compound, space group, theory, B0 [GPa]
Ti4Cu2Al3Pt, Amm2, EAM (force field), 86
YNi2Ge, P63/mmc, MACE-MPA-0 (machine-learned potential), 100